Calculated properties

free-standing ZrO2 slab (parent phase: polar orthorhombic Pca21, orientation: (101), cation layers: 12), polarization along the c axis, (1×2) surface cell, 1 O²⁻ added to the positive side and 1 removed from the negative side per 74 Å² by PBEsol on r2SCAN+rVV10 geometries (remark: not checked against measurements; rough, as the bare film leaves this phase) → total-energy difference from the pristine slab per charge pair introduced at the surfaces (negative = stabilizing) -1.045 eV
isolated slab with 2 metal-atom layers built from bulk P42/nmc HfO2 in the (110) orientation, planes indexed using lattice constants 3.6, 3.6, 5.2 Å, after adsorption of 2 H2O on each face of the 26 Å² cell by r2SCAN on r2SCAN+rVV10 geometries (remark: the same calculation in r2SCAN+rVV10 missed its lab check; the bare film was held to its symmetry) → E_ads per H2O on the clean slab (negative if exothermic) -2.603 eV